Calculated properties

With GW (G0W0@r2SCAN), we obtain for a nanosheet of monoclinic Au3TlO6 in No. 12 (number of layers: 1) a theoretical min. direct gap of 4.132 eV.
Calculations on the neutral gold vacancy (V_{Au}) in tetragonal Cu2AgAu in No. 123 (32-atom supercell, elemental reference states) with PET-OMAD-S (machine-learned potential) yield a ΔE_f of 1.56 eV.